First-principles data

## Sc$_5$Te$_3$ [P6$_3$/mcm], point defect $\mathrm{Ti_{Sc}}$ (5-fold site), substituted fraction x = 1/20
DFT (r2SCAN) results
density of states N(E) averaged over approximately E$_F$ ± 0.4 eV: 0.829 states/eV per atom

## SrRh$_2$As$_2$ [I4/mmm], (100) slab, 8.1 Å slab
hybrid DFT (HSE06) results
remark: doubtful: it includes the strain energy of another functional's geometry
γ$_{surf}$: 0.82 J/m²